Simulation summary

r2SCAN+rVV10 gives Ga₅Al₃P₈ in R3m, #160 a CBM effective mass of 0.39 mₑ.
r2SCAN-L predicts that Ba₄SiGeO₈ in Pmn2₁, #31 has a CBM effective mass of 0.49 mₑ.
DFT-PBEsol predicts that BeHgMg₂Se₄ in R3m, #160 has a CBM effective mass of 0.12 mₑ.
DFT-HSE06 gives Mg₂SiSe₄ in I4̄2m, #121 a CBM effective mass of 0.24 mₑ.
DFT-PBEsol predicts that CsNaAg2Te2 in P-3m1 has a CBM effective mass of 0.08 mₑ.
DFT (LDA) predicts that GaAl4N5 in I-4 (remark: doubtful) has a CBM effective mass of 0.37 mₑ.
TASK predicts that ZnSiO3 in R3c has a CBM effective mass of 0.38 mₑ.
DFT-r2SCAN predicts that NaLaSSe in R3m, #160 has a CBM effective mass of 0.65 mₑ.
DFT-PBEsol predicts that Cu₂Ga₂Se₃S in C2, #5 has a CBM effective mass of 0.05 mₑ.
optB86b-vdW predicts that Na₂LiN₉ in C2/m, #12 has a CBM effective mass of 1.57 mₑ.
DFT (LDA) gives Ba₂AuO₂Cl in R3̄m, #166 a CBM effective mass of 0.69 mₑ.
r2SCAN+D3(BJ) predicts that FrCsIn2S4 in C2 has a CBM effective mass of 0.32 mₑ.
DFT-HSE06 predicts that SrSWO₆ in P3, #143 has a CBM effective mass of 1.36 mₑ.
DFT-r2SCAN predicts that Rb₃Ag₂I₅ in Immm, #71 has a CBM effective mass of 0.30 mₑ.
DFT-PBEsol gives BaYAgSSe₂ in Cmcm, #63 a CBM effective mass of 0.60 mₑ.
HSE12 predicts that BaCaGe₂O₆ in Fm3̄m, #225 has a CBM effective mass of 0.20 mₑ.
SCAN+rVV10 gives KBO₂ in I4̄2d, #122 a CBM effective mass of 0.49 mₑ.
DFT-r2SCAN predicts that InGa₅AlAs₇ in R3m, #160 has a CBM effective mass of 0.05 mₑ.
HLE17 gives Ba₃ZnO₄ in Cmmm, #65 a CBM effective mass of 0.46 mₑ.
r2SCAN+D4 predicts that KNa₃O₂ in P4̄m2, #115 has a CBM effective mass of 0.38 mₑ.
DFT-r2SCAN gives Cd₂Zn₃S₄Se in Imm2, #44 a CBM effective mass of 0.16 mₑ.
DFT-r2SCAN predicts that Ag₂InScSe₃S in P1, #1 has a CBM effective mass of 0.33 mₑ.
DFT-PBEsol gives Al₃BSbAs₃ in Amm2, #38 (remark: doubtful) a CBM effective mass of 0.19 mₑ.
DFT-r2SCAN predicts that Cs2CdZnF6 in Fm-3m has a CBM effective mass of 0.43 mₑ.
DFT-r2SCAN gives LiTlS in P3m1 (remark: doubtful) a CBM effective mass of 0.50 mₑ.
DFT-r2SCAN gives YScInN3 in P2/m (remark: doubtful) a CBM effective mass of 0.49 mₑ.
DFT-r2SCAN gives BaAu₂SiSe₂Te₂ in C2, #5 a CBM effective mass of 0.48 mₑ.
LAK predicts that Ba3Sr3Te2Se4 in C2 (remark: doubtful) has a CBM effective mass of 0.41 mₑ.
r2SCAN+D3(BJ)-ATM predicts that In₃GaAlP₅ in Cm, #8 has a CBM effective mass of 0.12 mₑ.
DFT (LDA) predicts that Sb₃AsN₄O₄ in P1, #1 has a CBM effective mass of 0.46 mₑ.
r2SCAN+rVV10 predicts that BiSbSSe₂ in P3m1, #156 has a CBM effective mass of 0.15 mₑ.
DFT-HSE06 predicts that Cu₂InAlSe₄ in I4̄2m, #121 has a CBM effective mass of 0.13 mₑ.